Simulation summary

Task: estimate the HSE06+D3(BJ) result for a near-interface hydrogen interstitial in a-HfO2/ML-WSe2 (0.3 Å on the monolayer WSe2 side of interface 2, bonded to 1 oxygen at charge +1 but to 1 selenium at charge -1) (remark: one site in one model; a metastable level; this method missed its lab check; includes rebonding).
Answer: unrelaxed 0 → -1 transition level above the valence band of monolayer WSe2 1.47 eV, Franck-Condon shift in the final state of the 0 → -1 charge transition 0.24 eV and mass-weighted atomic displacement on charge capture or emission, ΔQ (0/-1) 6.5 amu^½ Å